Compound & Symmetry & Functional & Calculated band gap [eV] \\
\hline
BaAgCuTe$_2$ & P4/nmm & HSE06+D3 & 0.93 \\
NaMn2FeO6 & C2/m & PBE0 & 3.86 \\